r2SCAN+rVV10 gives Al_5 on clean TaC(100) (minimum-energy piled-up or vertical arrangement) a shortest Al-Al distance within the cluster of 2.64 Å, a shortest distance to a surface C atom of 2.02 Å, a net Bader charge on the cluster of 2.51 e, a net Hirshfeld spin moment on the cluster of 0.0 μB and an adhesion energy against the free cluster frozen in this shape (positive if bound) of 9.63 eV.